First-principles data

Stillinger-Weber (force field) predicts that wurtzite HgTe ((11-20) plane strained biaxially by +1.2%) has a lowest optical phonon at the zone centre (negative if imaginary) of 37.62 cm⁻¹.

LDA gives GeSn2 [I-4m2] a lowest optical phonon at the zone centre (negative if imaginary) of 46.43 cm⁻¹.

r2SCAN gives galena (PbS) [Fm-3m] (-1.2% uniaxial strain along [001]) a lowest optical phonon at the zone centre (negative if imaginary) of 62.96 cm⁻¹.

CHGNet 0.3.0 (machine-learned potential) gives L12 PtFe3 a lowest optical phonon at the zone centre (negative if imaginary) of -34.16 cm⁻¹.

PBEsol predicts that a 2D form of Bi2SSeTe (biaxial strain ε∥ = -0.75%) has a lowest optical phonon at the zone centre (negative if imaginary) of 43.11 cm⁻¹.

PBE+D3 predicts that B2AlP2As [P3m1] (uniaxial [0001] strain of -1.2%) has a lowest optical phonon at the zone centre (negative if imaginary) of 102.9 cm⁻¹.

PBEsol gives Ba2SnRuO6 [Fm-3m] a lowest optical phonon at the zone centre (negative if imaginary) of 52.13 cm⁻¹.

PBE predicts that MoTiSi2 [P-6m2] has a lowest optical phonon at the zone centre (negative if imaginary) of 171.7 cm⁻¹.